crystal, symmetry, case, functional, result
ErGd2Ni11B4, P6/mmm, -, PBE+U, cell parameter a 4.978 Å; c lattice constant 10.08 Å
TiAl3-type Pd3In, -, started as I4/mmm (form 2), PBE, density of states within about 0.2 eV of the Fermi energy 0.409 states/eV per atom; avg. Fermi velocity v_F 6.443 10⁵ m/s